First-principles data

Compound; Symmetry; Theory; Hole effective mass mh* harmonically averaged over directions [m₀]
Zn6SSe5; R3, #146; BLYP; 0.303